LaF3 surface with (0001) orientation, reaction La* + 3 F* + 3 H2O(g) → La vacancy + La(OH)3(g) + 3 HF(g) at a top La atom (originally bonded to 9 F), 1.33 nm² cell | r2SCAN+rVV10 (remark: this method missed its lab check on which materials etch) | overall reaction energy per atom removed: 8.51 eV